Computed values

crystal; symmetry; functional; calculated direct band gap [eV]
Be2KBO3Cl2; No. 155; HSE06@PBE; 7.171